DFT results

| compound | space group | functional | polycrystalline shear wave velocity [km/s] | Debye temperature derived from elastic moduli [K] |
|---|---|---|---|---|
| RbHg2InTe4 | I222 | PBEsol | 1.116 | 111.2 |